First-principles data

Task: estimate the DFT (r2SCAN) result for CrMnZnS4(011) surface (#74) (outermost layer Cr, subsurface Zn).
Answer: electron work function 3.44 eV